Computed values

- Sn2Cu2Cl7 in C2/m, No. 12: HSE06 hybrid DFT sizes of the largest moments within atomic spheres (Cu) 0.35 μB, sizes of the largest moments within atomic spheres (Cl) 0.11 μB
- Mn2PtBr8 in C2/m: HSE06 hybrid DFT sizes of the largest moments within atomic spheres (Mn) 4.39 μB
- Sr3Ca5Mn7FeO24 in Cm: HSE06 hybrid DFT sizes of the largest moments within atomic spheres (Fe) 3.43 μB, sizes of the largest moments within atomic spheres (Mn) 2.64 μB
- Ti3O5 in Cmc21, No. 36: HSE06 hybrid DFT sizes of the largest moments within atomic spheres (Ti) 0.66 μB
- MoCu2TlCl8 in P-1, No. 2: HSE06 hybrid DFT sizes of the largest moments within atomic spheres (Mo) 1.36 μB, sizes of the largest moments within atomic spheres (Cu) 0.34 μB
- CoUI6 in P-1: HSE06 hybrid DFT sizes of the largest moments within atomic spheres (Co) 2.65 μB, sizes of the largest moments within atomic spheres (U) 2.01 μB
- SnTiTe2 in R-3m, No. 166: HSE06 hybrid DFT sizes of the largest moments within atomic spheres (Ti) 0.57 μB
- Pd3MnO6 in Cmmm, No. 65: HSE06 hybrid DFT sizes of the largest moments within atomic spheres (Mn) 4.24 μB